Experimentally, Fe5Ge3 (B8_2, P63/mmc) has an ordered moment of 2.4 μB (for Fe, 0 K, 2c site). We ran DFT (r2SCAN) on Fe5Ge3 (Im-3m) and found that its density of states within about 0.4 eV of the Fermi energy is 0.805 states/eV per atom, its spin polarization ratio near the Fermi energy is -50.99 % and its maximum local spin moment is 2.855 Bohr magnetons.

We ran BEEF-vdW on Al substituting for Fe in Nb2Fe3Co (P63/mmc) (1 in 18) and found that its density of states within about 0.4 eV of the Fermi energy is 1.358 states/eV per atom, its spin polarization ratio near the Fermi energy is -6.73 %, its total spin magnetic moment of the cell is 32.33 Bohr magnetons and its maximum local spin moment is 1.873 Bohr magnetons.

We ran hybrid DFT (HSE06) on a neutral indium-on-gallium antisite defect (In_Ga) in Ba-In-Ga compound Ba3In3Ga2 (P6_3/mmc) (32-atom cell) and found that its density of states within about 0.4 eV of the Fermi energy is 0.411 states/eV per atom.

When a niobium dopant on a copper site (Nb_Cu) in L21 TiCu2Al (1 in 16) is calculated with vdW-DF3-opt1, the density of states within about 0.4 eV of the Fermi energy is 0.505 states/eV per atom.

We ran DFT-PBEsol on Ti2V2CN3 (R-3m) and found that its density of states within about 0.4 eV of the Fermi energy is 0.559 states/eV per atom.

We ran hybrid DFT (HSE06) on the neutral titanium vacancy (Vac_Ti) (site 2 of 2) in titanium vanadium chromium nitride Ti4VCrN6 (C2/m) (24-atom cell) and found that its density of states within about 0.4 eV of the Fermi energy is 0.198 states/eV per atom, its spin polarization ratio near the Fermi energy is -10.65 %, its total spin magnetic moment of the cell is 8.49 Bohr magnetons and its maximum local spin moment is 2.558 Bohr magnetons.

When a gallium dopant on a nickel site (Ga_Ni) in Ti-Ni compound Ti2Ni (Fd-3m) (1 in 8) is calculated with DFT (LDA), the density of states within about 0.4 eV of the Fermi energy is 1.452 states/eV per atom.

When neutral boron at an interstitial site (B_i) in Mo-Ir-Rh compound MoIr6Rh (P-6m2) (24-atom cell) is calculated with HSE12s, the density of states within about 0.4 eV of the Fermi energy is 0.777 states/eV per atom.